Calculated properties

Calculations on Ga-substituted wurtzite Al0.67Sc0.33N (16.7% cation-site substitution) ((0001) film, biaxial strain ε = +3%, one quasi-random cation arrangement in an Al24Sc16Ga8N48 cell) with HSE06 on r2SCAN+rVV10 geometries (remark: this method missed its lab check) yield a calculated band gap (counting any defect levels) of 3.8 eV.